Calculated properties

Task: estimate the r²SCAN result for an In atom (bonded to 6 O; 3.97 Å from the defect) at an O vacancy (charge 0; the missing O was bonded to 1 In, 1 Ga and 2 Zn; nearest metals Ga at 1.5 Å, Zn at 1.5 Å, In at 2.2 Å, Zn at 2.5 Å and Zn at 3.6 Å) in non-crystalline InGaZnO4 formed by cooling at 3 kelvin per picosecond (remark: such values missed their lab check, which had only other elements; a learned potential made the glass).
Answer: quadrupole coupling C_Q of ¹¹⁵In -298 MHz and field-gradient asymmetry η 0.47

Task: estimate the r2SCAN with semicore states result for an In atom (bonded to 6 O at 2.13 to 2.31 Å) in amorphous In-Zn mixed oxide with a molar In-to-Zn ratio of 5:1 (pristine, quenched model 1) (remark: such values missed their lab check, which had only other elements; a learned potential made the glass).
Answer: quadrupole coupling C_Q of ¹¹⁵In -35 MHz

Task: estimate the HSE06 on r2SCAN geometries result for an In atom (neighbours O at 2.12, 2.13, 2.27 and 2.34 Å; H at 1.69 Å; nearest metal In at 3.23 Å; 1.69 Å from the defect) at interstitial H (charge -1; as H on metal; nearest metals In at 1.7 Å, Ga at 2.3 Å, In at 3.0 Å, Ga at 3.2 Å and Ga at 3.2 Å) in amorphous In-Ga mixed oxide with a molar In-to-Ga ratio of 3:1 (remark: such values missed their lab check, which had only other elements; a learned potential made the glass; the structure isn't a minimum in HSE06; usually not the lowest form at this charge; includes a lasting rearrangement of the glass).
Answer: quadrupole coupling C_Q of ¹¹⁵In -560 MHz and field-gradient asymmetry η 0.35

Q: What does LAK on r2SCAN geometries give for an In atom (with a share of the trapped electrons; neighbours O at 2.08, 2.16, 2.27 and 2.30 Å; nearest metal Ga at 2.85 Å; 1.77 Å from the defect) at an O vacancy (charge 0; the missing O was bonded to 1 In, 1 Ga and 2 Zn; nearest metals Ga at 1.7 Å, In at 1.8 Å, Zn at 1.9 Å, Zn at 2.8 Å and Zn at 2.9 Å) in amorphous oxide with a metal composition of In:Ga:Zn = 5:1:6 (remark: such values missed their lab check, which had only other elements; a learned potential made the glass)?
A: The quadrupole coupling C_Q of ¹¹⁵In is -182 MHz and the field-gradient asymmetry η is 0.70.

Q: What does r²SCAN give for an In atom (bonded to 6 O; 3.26 Å from the defect) at interstitial H (charge -1; as H on metal; nearest metals In at 1.8 Å, In at 2.0 Å, In at 2.8 Å, In at 3.2 Å and In at 3.3 Å) in amorphous In2O3 (remark: such values missed their lab check, which had only other elements; a learned potential made the glass; usually not the lowest form at this charge)?
A: The quadrupole coupling C_Q of ¹¹⁵In is 201 MHz and the field-gradient asymmetry η is 0.28.

Task: estimate the r²SCAN result for an In atom (bonded to 6 O; 3.66 Å from the defect) at an O vacancy (charge +2; the missing O was bonded to 1 In and 3 Zn; nearest metals Zn at 2.0 Å, Zn at 2.2 Å, In at 2.4 Å, Zn at 2.7 Å and Zn at 3.3 Å) in amorphous In-Zn mixed oxide with a molar In-to-Zn ratio of 1:2 (remark: such values missed their lab check, which had only other elements; a learned potential made the glass; includes a lasting rearrangement of the glass).
Answer: quadrupole coupling C_Q of ¹¹⁵In 144 MHz and field-gradient asymmetry η 0.45

Q: What does r²SCAN give for an In atom (bonded to 6 O at 2.11 to 2.30 Å) in amorphous oxide with a metal composition of In:Ga:Zn = 4:1:1 (pristine, quenched model 2) (remark: such values missed their lab check, which had only other elements; a learned potential made the glass)?
A: The quadrupole coupling C_Q of ¹¹⁵In is -142 MHz and the field-gradient asymmetry η is 0.75.

Q: What does LAK on r2SCAN geometries give for an In atom (with a share of the trapped electrons; neighbours O at 2.05, 2.10 and 2.15 Å; nearest metal In at 2.81 Å; 3.07 Å from the defect) at interstitial H (charge -1; as a hydroxyl; nearest metals In at 2.6 Å, In at 2.6 Å, Ga at 2.7 Å, Zn at 2.8 Å and In at 3.1 Å) in amorphous oxide with a metal composition of In:Ga:Zn = 3:1:2 (remark: such values missed their lab check, which had only other elements; a learned potential made the glass; it may ionize in a larger cell; metals trap two of the electrons, and in HSE06 such forms are almost never as stable as charge +1)?
A: The quadrupole coupling C_Q of ¹¹⁵In is 234 MHz and the field-gradient asymmetry η is 0.72.

Q: What does HSE06 on r2SCAN geometries give for an In atom (bonded to 5 O; to 6 O without the defect; 2.53 Å from the defect) at an O vacancy holding one H (charge -1; as H on metal; the missing O was bonded to 1 In, 1 Ga and 2 Zn; nearest metals Zn at 1.9 Å, Zn at 1.9 Å, In at 2.5 Å, Ga at 2.9 Å and In at 3.4 Å) in amorphous oxide with a metal composition of In:Ga:Zn = 1:1:2 (remark: such values missed their lab check, which had only other elements; a learned potential made the glass; it may ionize in a larger cell; metals trap two of the electrons, and in HSE06 such forms are almost never as stable as charge +1; includes a lasting rearrangement of the glass)?
A: The quadrupole coupling C_Q of ¹¹⁵In is -366 MHz.

Q: What does HSE06 on r2SCAN geometries give for an In atom (bonded to 6 O; 3.98 Å from the defect) at interstitial H (charge +1; as a hydroxyl; nearest metals Ga at 2.5 Å, Ga at 2.7 Å, In at 2.7 Å, In at 2.7 Å and Ga at 2.8 Å) in amorphous In-Ga mixed oxide with a molar In-to-Ga ratio of 1:1 (remark: such values missed their lab check, which had only other elements; a learned potential made the glass)?
A: The quadrupole coupling C_Q of ¹¹⁵In is 211 MHz.

Task: estimate the r²SCAN result for an In atom (bonded to 4 O; to 5 O without the defect; 3.82 Å from the defect) at an O vacancy holding one H (charge -1; as H on metal; the missing O was bonded to 1 In, 1 Ga and 2 Zn; nearest metals Ga at 1.7 Å, Zn at 2.1 Å, In at 2.5 Å, Zn at 2.9 Å and Zn at 3.5 Å) in amorphous oxide with a metal composition of In:Ga:Zn = 4:2:3 (remark: such values missed their lab check, which had only other elements; a learned potential made the glass; it may ionize in a larger cell; metals trap two of the electrons, and in HSE06 such forms are almost never as stable as charge +1).
Answer: quadrupole coupling C_Q of ¹¹⁵In 259 MHz and field-gradient asymmetry η 0.73

Task: estimate the HSE06 on r2SCAN geometries result for an In atom (bonded to 5 O; to 4 O without the defect; 2.70 Å from the defect) at interstitial H (charge +1; as a hydroxyl; nearest metals Zn at 2.3 Å, Zn at 2.5 Å, In at 2.7 Å, Zn at 2.7 Å and In at 2.9 Å) in amorphous In-Zn mixed oxide with a molar In-to-Zn ratio of 1:1 (remark: such values missed their lab check, which had only other elements; a learned potential made the glass; includes a lasting rearrangement of the glass; the sign means little, as η is near 1).
Answer: quadrupole coupling C_Q of ¹¹⁵In -135 MHz